Computed values

MnCo$_7$ (Fm$\bar{3}$m, #225), +2% (001) biaxial strain, out-of-plane dimension fixed by SevenNet-l3i5 (machine-learned potential) -> energy relative to the unstrained cell 6.701 meV/atom, mean in-plane stress, positive in tension 4.679 GPa
Ga$_6$AlBN$_4$As$_4$ (P1, #1), +3% (001) biaxial strain, out-of-plane dimension fixed by PBEsol -> energy relative to the unstrained cell 20.23 meV/atom, mean in-plane stress, positive in tension 6.465 GPa
SnTeS$_4$ (P2/m, #10), +1.5% shear deformation between [100] and [010] by rev-vdW-DF2 -> energy relative to the unstrained cell 0.173 meV/atom, shear stress 0.163 GPa
Sc$_3$CoAg$_2$ (Cmmm, #65), (001) plane strained biaxially by +2.4% by PET-OMat-S (machine-learned potential) -> energy relative to the unstrained cell 5.376 meV/atom, mean in-plane stress, positive in tension 1.856 GPa
NiAg$_8$ (I4/mmm, #139), +4.5% shear deformation between [001] and [100] by PET-OMat-S (machine-learned potential) -> energy relative to the unstrained cell 4.225 meV/atom, shear stress 1.797 GPa
33R-SiC (R3m, #160), (10$\bar{1}$0) plane strained biaxially by -1.2% by PET-OMAD-S (machine-learned potential) -> energy relative to the unstrained cell 4.970 meV/atom, mean in-plane stress, positive in tension -6.535 GPa
LaTaO$_4$ (Cmc2$_1$, #36), +1.5% uniaxial deformation along [100] by PBEsol -> energy relative to the unstrained cell 2.961 meV/atom, uniaxial stress, positive in tension 4.831 GPa
Ti$_6$O (P$\bar{3}$1c, #163), +2% (0001) biaxial strain, out-of-plane dimension fixed by SevenNet-0 (machine-learned potential) -> energy relative to the unstrained cell 9.360 meV/atom, mean in-plane stress, positive in tension 4.762 GPa
Nb$_2$PtPd$_3$ (Pmm2, #25), +1.5% (100) biaxial strain, out-of-plane dimension fixed by PET-OMAD-S (machine-learned potential) -> energy relative to the unstrained cell 9.911 meV/atom, mean in-plane stress, positive in tension 6.674 GPa
CaSn$_2$Te$_3$ (P$\bar{3}$m1, #164), (0001) plane strained biaxially by +2% by PET-OMat-S (machine-learned potential) -> energy relative to the unstrained cell 4.488 meV/atom, mean in-plane stress, positive in tension 1.058 GPa
Ba2Cu2AsSbF2 (P4mm), +1.2% biaxial strain in the (001) plane by PBEsol (remark: doubtful) -> energy relative to the unstrained cell 1.488 meV/atom
Ga$_6$AlN$_3$As$_4$ (Imm2, #44), +3.38% shear deformation between [010] and [001] by MACE-MPA-0 (machine-learned potential) -> energy relative to the unstrained cell 2.583 meV/atom, shear stress 1.368 GPa
V$_2$WSi$_6$ (C222, #21), -2% uniaxial deformation along [001] by HSE06 (remark: doubtful) -> energy relative to the unstrained cell 7.822 meV/atom
TaV$_2$Ge$_2$ (P4/mbm, #127), -1% uniaxial deformation along [100] by MACE-MPA-0 (machine-learned potential) -> energy relative to the unstrained cell 1.185 meV/atom, uniaxial stress, positive in tension -2.597 GPa
Mn5Co6Ge (Immm), -2% uniaxial strain along [001] by PET-OMat-S (machine-learned potential) -> energy relative to the unstrained cell 3.848 meV/atom, uniaxial stress, positive in tension -5.264 GPa
Ga$_5$AlAs$_4$Sb$_2$ (P3m1, #156), +2.4% (0001) biaxial strain, out-of-plane dimension fixed by PBEsol -> energy relative to the unstrained cell 12.38 meV/atom, mean in-plane stress, positive in tension 3.308 GPa
Pb$_4$STe$_3$ (P4/mmm, #123), +2% uniaxial deformation along [001] by GFN1-xTB (tight binding) -> energy relative to the unstrained cell 10.22 meV/atom, uniaxial stress, positive in tension 5.498 GPa
rhombohedral Sb2Te3 (R-3m), +1.2% shear strain between [11-20] and [1-100] by optPBE-vdW -> energy relative to the unstrained cell 0.380 meV/atom, shear stress 0.295 GPa
Sr3Ga2As4 (C2/c), +0.8% biaxial strain in the (100) plane by PET-OMAD-S+D3(BJ) (machine-learned potential) -> energy relative to the unstrained cell 1.012 meV/atom, mean in-plane stress, positive in tension 0.792 GPa
alpha-Fe, -2.4% uniaxial deformation along [111] by EAM (force field) -> energy relative to the unstrained cell 6.040 meV/atom, uniaxial stress, positive in tension -6.867 GPa
In$_6$N$_5$As (P31m, #157), -2.4% uniaxial deformation along [11$\bar{2}$0] by r²SCAN -> energy relative to the unstrained cell 4.234 meV/atom, uniaxial stress, positive in tension -3.159 GPa
SiGe$_3$ (P3m1, #156), +3% (0001) biaxial strain, out-of-plane dimension fixed by PET-MAD-S 1.6 (machine-learned potential) -> energy relative to the unstrained cell 20.01 meV/atom, mean in-plane stress, positive in tension 4.493 GPa
Sr4Ir4Ga2SiGe (I4mm), +2.4% uniaxial strain along [100], other dimensions held by PET-OMAD-S (machine-learned potential) -> energy relative to the unstrained cell 6.041 meV/atom, uniaxial stress, positive in tension 3.461 GPa
In$_6$WO$_{12}$ (R$\bar{3}$, #148), +2.4% (10$\bar{1}$0) biaxial strain, out-of-plane dimension fixed by HSE06 (remark: doubtful: two programs disagree under PBEsol) -> energy relative to the unstrained cell 15.86 meV/atom
ZrPtSi (Pnma), +2.4% uniaxial strain along [100] by MACE-MPA-0 (machine-learned potential) -> energy relative to the unstrained cell 5.565 meV/atom, uniaxial stress, positive in tension 4.417 GPa
Pt$_7$Cu (Fm$\bar{3}$m, #225), (001) plane strained biaxially by +1% by MEAM (force field) -> energy relative to the unstrained cell 1.997 meV/atom, mean in-plane stress, positive in tension 2.113 GPa
LiO2Br (P42/ncm), +2.4% biaxial strain in the (001) plane by MACE-MPA-0+D3(BJ) (machine-learned potential) -> energy relative to the unstrained cell 2.249 meV/atom, mean in-plane stress, positive in tension 1.010 GPa
FeB (P$\bar{6}$m2, #187), +1.5% uniaxial deformation along [1$\bar{1}$00] by MACE-MPA-0 (machine-learned potential) -> energy relative to the unstrained cell 1.448 meV/atom, uniaxial stress, positive in tension 3.569 GPa
Rb$_2$LiCrI$_6$ (P$\bar{3}$m1, #164), (0001) plane strained biaxially by -2.25% by MACE-MPA-0 (machine-learned potential) -> energy relative to the unstrained cell 3.142 meV/atom, mean in-plane stress, positive in tension -0.597 GPa
Hf$_2$TiS$_4$Se$_2$ (Cm, #8), (001) plane strained biaxially by +1% by rev-vdW-DF2 -> energy relative to the unstrained cell 1.916 meV/atom, mean in-plane stress, positive in tension 1.507 GPa
BTe (Fmm2, #42), +2.25% shear deformation between [010] and [100] by LDA -> energy relative to the unstrained cell 0.653 meV/atom, shear stress 0.452 GPa
Ca$_2$SnO$_4$ (Pbam, #55), (100) plane strained biaxially by +3% by PBEsol -> energy relative to the unstrained cell 17.47 meV/atom, mean in-plane stress, positive in tension 7.060 GPa